First-principles data

crystal	method	remark	result
gas-phase reaction SbCl3(NMe3) → SbCl3 + NMe3	a collision-limit estimate on r²SCAN-D4//PBE0-D3(BJ)	not checked against measurements	upper limit of log10 k∞ (k∞ in s⁻¹) at 200 °C 11.6; upper limit of log10 k∞ (k∞ in s⁻¹) at 300 °C 12.8
gaseous NiHF	PBE0-D3(BJ)	-	d_Ni-H (central atom-ligand bond) 1.515 Å; d_Ni-F (central atom-ligand bond) 1.744 Å; intrinsic atomic orbital partial charge on the central nickel 1.15 e; QTAIM charge on the central Ni 1.04 e